Calculated properties

Q: What does r2SCAN meta-GGA give for tetragonal La2AsO2 (I4/mmm)?
A: The magnitude of CQ(As) is 199 MHz, the highest As NQR frequency is 99.6 MHz, the Vzz(O) is 0.78 ×10²¹ V/m², the asymmetry parameter of the electric field gradient at O is 0.00, the magnitude of CQ(O) is 0.482 MHz and the highest O NQR frequency is 0.145 MHz.

Task: estimate the r2SCAN meta-GGA result for Sr3Ga3Ge2TaO14 (P321).
Answer: electron effective mass 0.47 m0

Task: estimate the r2SCAN+rVV10 result for monoclinic Mg2In5Bi5 (C2/m).
Answer: interband ε2 at 3 eV 13 and interband ε2 at 5 eV 4.2

Task: estimate the r2SCAN+rVV10 result for RaMnSbF (P4/nmm).
Answer: VB1–VB2 splitting in the spin channel of the VBM 0.00 eV

Q: What does r2SCAN meta-GGA give for hexagonal NdNiIn (P-62m)?
A: The volume-normalised absorption cross-section of a small spherical particle in water over 400–700 nm is 15 μm²/μm³ and the volume-normalised absorption cross-section of a small spherical particle in water over 700–1350 nm is 5.7 μm²/μm³.

Task: estimate the r2SCAN meta-GGA result for tetragonal CaRhGa (P4/nmm).
Answer: interband ε2 at 3 eV 9.3 and interband ε2 at 5 eV 5.2

Task: estimate the r2SCAN shifted to the HSE06 gap+SOC result for aramayoite (Ag3BiSb2S6).
Answer: index of refraction at 589 nm approximately perpendicular to the bc-plane 3.83, principal refractive index at 589 nm (axis inclined 37° to c) 3.95 and refractive index at 589 nm for light polarized at 47° to b 4.22

Task: estimate the r2SCAN+rVV10 shifted to the HSE06 gap result for monoclinic Rb2NaBP2 (C2/m).
Answer: refractive index n (λ → ∞) 2.17, clamped-ion dielectric permittivity ε(∞) 4.73, RI at 589 nm 2.42, zero-frequency electronic birefringence Δn(0) 0.378, Δn at 589 nm 0.601 and optical absorption edge at 1 μm⁻¹ (direct transitions only) 2.79 eV